DFT results

r2SCAN+U gives tetragonal Cs2 F6 Mo1 (I4/mmm) a max. atomic moment of 1.09 μB, a magnetic polarization J of 0.12 T and a FM stabilisation energy against the most favourable competing order of 0.0 meV per magnetic atom.